DFT results

GGA-PBEsol predicts that germanium-site arsenic (site 1 of 2) in Si4CGe3 in P-4m2 (1/12 substitution) has a DOS within ~0.4 eV of EF of 0.157 states/eV per atom.

r²SCAN gives Cl substituting for O (site 2 of 2) in Ta2VO6 in P42/mnm (1 in 24) (remark: not the ground state) a total magnetic moment per cell of 11 μ_B and a largest atomic spin magnetic moment of 2.222 μ_B.

SevenNet-l3i5 (machine-learned potential) predicts that NiPdCo3Fe5 in P4mm has an E_form of -0.11 eV per atom.

GGA-PBEsol predicts that vanadium-site ruthenium in V2MgO4 in I41/amd (1/8 substitution) has an energy of substitution of 3.84 eV.

TM gives a Zn4Ni5Ir(110) slab in P4/mmm (7.4 Å thick) a DOS within ~0.2 eV of EF of 0.725 states/eV per atom.

GGA-PBEsol gives an YSr2S3(11-20) slab in P-3m1 (8.1 Å thick) an electron work function of 2.29 eV.

r²SCAN gives BiY2SbO6 in R3 (remark: doubtful) a mean nearest-neighbor separation of 2.089 Å, a cell length c of 15.68 Å, an average distance from Bi to its 6 nearest neighbors of 2.608 Å and an average distance from Sb to its 6 nearest neighbors of 2.564 Å.

HSE12s gives an AlGaAsSb(010) slab in Pmc21 (14.4 Å thick) a calculated smallest direct gap of 0.946 eV.

PBEsol+DMFT gives antimony-site ruthenium in chalcostibite copper antimony disulphide (1/8 substitution) a maximum dynamically screened moment of a d shell in the paramagnetic state of 0.237 μ_B and a highest instantaneous on-site magnetic moment of the d electrons of 1.338 μ_B.

GGA-PBEsol predicts that a neutral fluorine interstitial in Bi3TlCs4 in Pmm2 (supercell size: 32 atoms, reference: pure elements) has a ΔEf of -4.25 eV.

WC gives a Pb3SeTe2(001) slab in Immm (6.7 Å thick) (remark: doubtful: it includes the strain energy of another functional's geometry) a surface energy γ of 0.50 J/m2.

GGA-PBEsol gives a SnHgNa2Se4(100) slab in I-4 (13.5 Å thick) an ionization potential (IP) of 5.56 eV.

r²SCAN+SOC predicts that a GaIrSc(10-10) slab in P-62m (18.2 Å thick) has an electron work function of 3.54 eV.

GGA-PBEsol gives ZnCo2ScGe2 in P-3m1 (remark: without LO-TO splitting) a highest Γ-point phonon frequency of 280 cm⁻¹.

rev-vdW-DF2 predicts that theta-tantalum(III) nitride in P-6m2 has a DOS within ~0.4 eV of EF of 0.062 states/eV per atom.

r²SCAN predicts that neutral antisite silicon on the tungsten sublattice in Ti2WSi2C5 in R3m (40-site supercell) (remark: doubtful: the average over energy may be far from the value at the Fermi level itself, and can even change the other way) has a DOS within ~0.4 eV of EF of 0.234 states/eV per atom.

GGA-PBEsol gives the (101) surface of FeIr3Ga2 in P4/mmm (11.4 Å film) a mean nearest-neighbor separation of 2.533 Å, a slab thickness between the outermost nuclei of 10.30 Å and a minimum interatomic distance of 2.473 Å.

r²SCAN+SOC gives the (101) surface of MgZrN2 in I41/amd (4.0 Å film) a surface energy γ of 1.49 J/m2.

optPBE-vdW predicts that a neutral vacancy on the tungsten sublattice (4-fold site) in W2AgYO8 in C2/m (24-site supercell) has a total magnetic moment per cell of 2 μ_B and a largest atomic spin magnetic moment of 0.952 μ_B.

GGA-PBEsol predicts that GaIn6AsP2Sb4 in Cm has a ΔH_mix relative to In6GaAs3Sb4 (Cm) and In6GaP3Sb4 (Cm) of -1.978 meV atom⁻¹.

HSE gives AlGa2NAs2 in Cm (remark: doubtful: it includes the strain energy of another functional's geometry) an E_form of -0.42 eV per atom.

BEEF-vdW gives a (001)-oriented surface of plumbic oxide (PbO2) in Pnma (8.5 Å thick) (remark: doubtful: the cells may differ in a second way, such as a distortion that only some of them made, so their differences needn't come from the stated change) an electron affinity (EA) of 7.80 eV.

HSE predicts that phosphorus-site sulfur (site 4 of 6) in AlIn6P6As in P1 (1/12 substitution) has a calculated maximum gap around the Fermi energy of 1.233 eV and a calculated gap between the highest occupied and lowest unoccupied levels of 0.000 eV.

r²SCAN gives aluminum-site cadmium in β1-AlCu3 (1/8 substitution) an energy of substitution of 1.10 eV.

r²SCAN+rVV10 predicts that 6H-FeBaO3 (remark: doubtful: it includes the strain energy of another functional's geometry) has an E_form of -2.32 eV per atom.

HSE gives oxygen-site fluorine (site 7 of 8) in TiHfGe2O8 in Pm (1/32 substitution) an energy of substitution of -0.07 eV.

HISS gives the (101) surface of Rb4SSe in P4/mmm (18.0 Å film) an electron affinity (EA) of 0.83 eV.

GGA-PBEsol predicts that an InTl4Br5(100) slab in I4/m (5.2 Å thick) has a surface energy γ of 0.13 J/m2.

HSE gives a neutral vacancy on the platinum sublattice (next to 11 Pt and 1 Te) in Pt8Te in I4/mmm (Pt-rich limit, 27-atom supercell) (remark: doubtful: it includes the strain energy of another functional's geometry) a ΔEf of 0.73 eV.

r²SCAN predicts that a neutral Al-on-Ru antisite (8-fold site) in Ru4FeAl5 in P4/mmm (40-atom cell) has an average outward movement of the atoms coordinating the defect site of 0.136 Å and a largest atomic shift in the host crystal of 0.325 Å.

HSE gives a Be2SeTe(110) slab in I-42d (5.7 Å thick) a calculated electronic band gap of 2.20 eV.

r²SCAN gives an AlGaIn2Se6(001) slab in C2/c (7.9 Å thick) an ionization potential (IP) of 5.98 eV.